Simulation summary

SiC (Imm2), -4.5% equibiaxial strain in (001), other strain components zero / DFT-PBE / energy relative to the unstrained cell 67.05 meV/atom / mean in-plane stress, positive in tension -23.16 GPa
Zr2TiGeO8 (Cm), +2% biaxial strain in the (100) plane / PET-OMAD-S (machine-learned potential) / energy relative to the unstrained cell 6.520 meV/atom / mean in-plane stress, positive in tension 3.908 GPa
cubic BaTiO3 (Pm-3m), +0.8% biaxial strain in the (001) plane / revPBE / energy relative to the unstrained cell 1.505 meV/atom / mean in-plane stress, positive in tension 2.267 GPa
GeSSe (P3m1), -2.4% equibiaxial strain in (0001), other strain components zero / PBE+D3(BJ) / energy relative to the unstrained cell 14.35 meV/atom / mean in-plane stress, positive in tension -4.456 GPa
Cd₅S₂SeTe₂ (I-4m2), -1.2% strain applied along the [001] axis / SevenNet-l3i5 (machine-learned potential) / energy relative to the unstrained cell 0.295 meV/atom / uniaxial stress, positive in tension -0.252 GPa
InVC₂ (R3m), +1.5% (11-20) biaxial strain / DFT-PBE / energy relative to the unstrained cell 4.363 meV/atom / mean in-plane stress, positive in tension 3.268 GPa
Ti2V2CN (C2/m), +0.5% biaxial strain in the (001) plane / GFN1-xTB (tight binding) / energy relative to the unstrained cell 0.679 meV/atom / mean in-plane stress, positive in tension 1.460 GPa
PbSiS₃ (R3c), +1% strain applied along the [0001] axis / DFT-PBEsol / energy relative to the unstrained cell 0.092 meV/atom / uniaxial stress, positive in tension 0.121 GPa